Simulation summary

## an O vacancy near the interface of amorphous SiO2 on amorphous InGaZnO4 (model 2), 1.8 Å into the amorphous SiO2 from interface 1, total charge 0, reaction: Si-Si + H2 → Si-H + H-Si
HSE06 + transition-state theory with a kT/h prefactor results
remark: one path at one site in one model; may include a change elsewhere in the stack; not checked against measurements
log10 kf (kf in s⁻¹, ZPE-corrected) at 125 °C: -7.6
log10 kf (kf in s⁻¹, ZPE-corrected) at 400 °C: 1.0
log10 kr (s⁻¹, ZPE-corrected, T = 125 °C): -28.8
log10 kr (s⁻¹, ZPE-corrected, T = 400 °C): -11.6

## Ti(NH₂)F₃* dissociation to Ti(NH₂)F₂* + F* on the TiN(100) surface exposing both N and Ti
harmonic transition-state theory on optB88-vdW//rev-vdW-DF2 results
remark: the same calculation in rev-vdW-DF2 missed its lab check on barriers
log10 of the rate constant of the forward reaction in s⁻¹ at 200 °C: -6.5
log10 of the rate constant of the forward reaction in s⁻¹ at 300 °C: -3.0
log10 of the rate constant of the forward reaction in s⁻¹ at 400 °C: -0.5
log10 kb (s⁻¹ per site, unit coverages) at 300 °C: 7.1

## an extra Au atom in amorphous As2Se3, charge +1, mean over cells' lowest sites
r2SCAN results
remark: a learned potential made the glass; the guest binds to a flaw of the glass in some cells
QB(Au): 0.03 e
total magnetisation: 0 μB

## bare (0001) face of ruthenium, RuO4 adsorbed, 1.01 nm² cell
r2SCAN+rVV10 results
remark: a lower, reacted state exists
Δμz of the cell on adsorption, with z along the outward normal and positive meaning positive end outward: -0.18 e Å
Φ(with adsorbate) − Φ(without adsorbate): 0.29 eV
zero-point energy correction to the adsorption energy: -0.03 eV
entropy change on adsorption (harmonic approximation, 250 °C, 1 bar): -168 J/(mol K)

## rearranged form of amorphous SiO2 with F, one impact of a neutral 25 eV H atom, incident along the normal, aimed at a point 0.1 Å from the highest Si atom, on a line that passes 0.89 Å from F 0.8 Å above the top and 0.10 Å from Si 0.4 Å below the top, slab at 0 K
r2SCAN molecular dynamics results
remark: one trajectory, not a mean; a learned potential made the glass
kinetic energy of the remaining atoms at the end of the simulation (71 fs): 0.76 eV
increase in potential energy at the end of the 71 fs run: 1.45 eV
cumulative energy removed by heat-bath damping at the end of the run (t = 71 fs): 0.01 eV

## N:Hf₀.₅Zr₀.₅O₂ (antipolar Pbca, N on 3.12% of anion sites, compensating V_O on 1.56% of O sites), stress-free, one quasi-random Hf16Zr16O61N2 cell
PBEsol results
remark: not checked against measurements
short lattice constant of the pseudocubic cell: 5.013 Å
bpc (apc ≤ bpc ≤ cpc): 5.078 Å
pseudocubic long-axis length: 5.229 Å

## the gas-phase reaction WOF4 → WOF3 + F
ωB97M-V//PBE0-D3(BJ) results
DH_298 (bond dissociation enthalpy): 528.2 kJ/mol
ΔrG (298 K, 1 bar): 479 kJ/mol
ΔrG (500 K, 1 bar): 445 kJ/mol
ΔrG (700 K, 1 bar): 412 kJ/mol

## amorphous In-Ga-Zn oxide (In:Ga:Zn = 4:2:3), H atom (neighbours Zn at 1.74 Å (which has 3 O), Zn at 1.78 Å (3 O), In at 2.27 Å (4 O); nearest O at 2.60 and 2.77 Å) at an O vacancy holding one H (charge -1; as H on metal; the missing O was bonded to 2 In and 2 Zn; nearest metals Zn at 1.8 Å, Zn at 1.9 Å, In at 2.1 Å, In at 2.5 Å and Zn at 3.6 Å)
HSE06 on r2SCAN geometries results
remark: such values missed their lab check, which had only other elements; a learned potential made the glass; it may ionize in a larger cell; metals trap two of the electrons, and in HSE06 such forms are almost never as stable as charge +1
C_Q(²H): -0.038 MHz
EFG tensor asymmetry: 0.86

## amorphous-phase InGaZnO₄, O atom (neighbours Ga at 1.88 Å (which has 5 O), Zn at 1.93 Å (5 O), In at 2.13 Å (6 O)), defect-free, quenched sample 7
HSE06 ΔSCF on r2SCAN geometries results
remark: not checked against measurements; a learned potential made the glass
ΔEB(O 1s) with respect to the pristine-film O average: -0.98 eV

## gaseous InMe(SMe), name: (methanethiolato)(methyl)indium
ωB97M-V//ωB97X-D3(BJ) results
indium 5p content of the orbital vacated by vertical electron removal: 31 %
indium 5s content of the orbital vacated by vertical electron removal: 28 %
sulfur 3p content of the orbital vacated by vertical electron removal: 17 %
carbon 2p content of the orbital vacated by vertical electron removal: 12 %
share of the vertical-ionization hole orbital not accounted for by the isolated atoms' occupied shells: 7 %
√⟨r²⟩ of the orbital emptied upon vertical ionization: 2.1 Å

## Mg/Sn co-substituted wurtzite GaN with cation-site fractions of 25% Mg and 25% Sn, stress-free, one quasi-random Ga24Mg12Sn12N48 cell, single domain
r2SCAN results
remark: not checked against measurements
piezoelectric constant e33: 1.14 C/m²
piezoelectric constant e31: -0.50 C/m²
piezoelectric constant e15: -0.33 C/m²
piezoelectric stress constant e31,f of a clamped thin film: -0.85 C/m²

## an isolated pair of neutral Sr and Pb atoms, lowest electronic state found, classical scattering by the repulsive part of the potential, by centre-of-mass energy
scalar-relativistic MP2 results
remark: not checked against measurements
transport cross section at 100 eV: 5.80 Å²
transport cross section at 300 eV: 3.62 Å²
transport cross section at 1000 eV: 2.05 Å²
transport cross section at 3000 eV: 1.12 Å²

## cubic yttria (Ia3̄), Al-H pair (Al_{Y}–Hᵢ), charge +1, C1 symmetry, local vibrational mode: the 2nd highest of 6, a bend or wag of H across its bond to O
r2SCAN results
remark: the structure may be metastable in r2SCAN
H→D isotope shift of the defect's harmonic vibrational frequency: -273.2 1/cm
harmonic H/D frequency ratio with the defect's H replaced by D: 1.369

## C2H6 adsorbed on hydroxylated monoclinic ZrO2(-111), with 4.5 bridging OH per nm², coverage 0.75 per nm², intact
rev-vdW-DF2//r2SCAN+rVV10 results
remark: not checked against measurements
Ead (negative values indicate attraction to the surface): -0.29 eV

## gaseous IrCl(PF3)2
PBE0-D3(BJ) results
electric dipole moment: 1.63 D
HOMO eigenvalue: -7.64 eV
calculated HOMO–LUMO gap: 4.42 eV
ZPE correction to the electronic energy: 62.5 kJ/mol
S° at T = 298 K: 461 J/(mol K)
harmonic vibrational frequency of the most intense IR band: 967 1/cm

## CH₃O/HfN(100), Hf/N-terminated surface, 1.03 nm² cell
rev-vdW-DF2 results
remark: the program warned about an electronic state
work function Φ at 9.7 nm⁻²: 3.48 eV
mean atoms-in-molecules (Bader) net charge per adsorbate at 9.7 per square nanometre: -0.58 e

## rutile cell of 8 TiO₂ formula units with 2 Ti replaced with Sc and 1 O atom removed, lowest arrangement found, (001) film at 0% biaxial strain, space group Imm2, the ideal rutile cell's axes a ≤ b
LDA results
remark: not checked against measurements
lattice constant a: 4.598 Å
cell parameter along the b axis: 4.598 Å
lattice parameter c: 3.025 Å
V_cell/Z: 31.92 Å³
largest cell-angle deviation Δθ_max from 90°: 3.3 deg

## wurtzite AlN with Lu on 16.7% of the cation sites, (0001) film at -1% biaxial strain, one quasi-random Al40Lu8N48 cell
LDA results
remark: the same calculation in r2SCAN+rVV10 missed its lab check
kt^2: 9.5 %

## amorphous TiO2 with 4.1 OH per nm², inhibitor layer of ethanol (bound by EtOH + OH* → C2H5O* + H2O), 1.46 nm² cell
HSE06-D3(BJ)//r2SCAN+rVV10 results
remark: r2SCAN+rVV10 missed its lab check on layers' densities and losses; one patch of a glass that a learned potential made; sensitive to the site
differential reaction energy per molecule between coverages of 0 and 0.7 nm⁻²: -0.46 eV
differential reaction energy per molecule between coverages of 0.7 and 1.4 nm⁻²: -0.39 eV
differential reaction energy per molecule between coverages of 1.4 and 2 nm⁻²: -0.24 eV
differential reaction energy per molecule between coverages of 2 and 2.7 nm⁻²: -0.02 eV
differential reaction energy per molecule between coverages of 2.7 and 3.4 nm⁻²: -0.03 eV
differential reaction energy per molecule between coverages of 3.4 and 4.1 nm⁻²: 0.11 eV

## vitreous SrTiO₃, reaction Sr-O + H2O → Sr-OH + H-O of one molecule with one Sr-O bond, at one 2.59 Å bond picked as typical, with the attacked Sr bonded to 7 O, and the leaving O to 1 Ti and 3 Sr at angles of 89°, 97° and 110° to the bond
PBE0-D3(BJ) on r2SCAN+rVV10 geometries results
remark: a learned potential made the glass
calculated Γ-point band gap of the cell before the molecule is introduced: 5.50 eV
calculated Γ–Γ gap of the periodic cell at the reactant-complex geometry: 5.47 eV

## TiO₂ in the rutile structure with Pb on 1 of the Ti sites and F on 2 of the O sites in 8 formula units, lowest arrangement found, stress-free, space group Imm2, the ideal rutile cell's axes a ≤ b
LDA results
remark: the same calculation in PBEsol on the r2SCAN+rVV10 structure missed its lab check
ε∞ along a: 5.89
high-frequency dielectric constant along b: 5.89
optical-frequency dielectric constant for E ∥ c: 6.49

## gaseous Fe(CO)3(CNMe), name: tricarbonyl(methyl isocyanide)iron
ωB97M-V//ωB97X-D3(BJ) results
remark: a ground state's spin is unsure
iron 3d content of the orbital vacated by vertical electron removal: 59 %
carbon 2p content of the orbital vacated by vertical electron removal: 21 %
oxygen 2p content of the orbital vacated by vertical electron removal: 15 %
√⟨r²⟩ of the orbital emptied upon vertical ionization: 1.6 Å

## a single Ru adatom on Ir(111) under 1.5% of biaxial tension
RPBE results
remark: not checked against measurements; functionals disagree on its spin
hopping diffusion barrier E_hop along the lowest-barrier direction: 0.372 eV

## gaseous FeF3, name: iron trifluoride
B2GP-PLYP-D3(BJ)//ωB97X-D3(BJ) results
remark: not checked against measurements; spin-contaminated
ionization energy without geometry relaxation: 14.06 eV